Simulation summary

Within PBEsol ΔSCF on r2SCAN+rVV10 geometries, a Hf atom (in Cl3Hf; bonded to 3 Cl, and to O of the surface) of the adsorbed product of the step O-H* + HfCl4 → O-HfCl3* + HCl on TMS-functionalized α-cristobalite SiO2(101) with 2.4 O-TMS and 2.4 OH per nm² (adsorption density 0.61 nm⁻²) (remark: its lab check passed, but had no case like this; one of several forms of this termination; its calibration, in a metal, may not carry over; the product may have lower forms; less sure for a transition metal in a compound) is found to have a Hf 4f7/2 core-level binding energy (CLBE, from the surface's pre-adsorption vacuum level, aligned to one measured peak) of 22.31 eV.

Within r2SCAN ΔSCF on r2SCAN+rVV10 geometries, a surface Hf atom (bonded to 6 O, and to 2 O of the adsorbate; 3.1 Å below the adsorbate-free surface's top heavy atom) beside reacted CF3COOH (split into C2F3O2 (on Hf) and H (on O)) on amorphous HfO2 with a surface OH density of 6.7 nm⁻² (adsorption density 0.84 nm⁻²) (remark: its lab check passed, but had no case like this; one small patch, and a learned potential made the glass; its calibration, in a metal, may not carry over; other products may be lower; less sure for a transition metal in a compound) is found to have a Hf 4f7/2 core-level binding energy (CLBE, from the surface's pre-adsorption vacuum level, aligned to one measured peak) of 21.01 eV.